Calculated properties

Within evGW@r2SCAN, AsSO3F in P21/m is found to have a theoretical energy gap of 7.17 eV.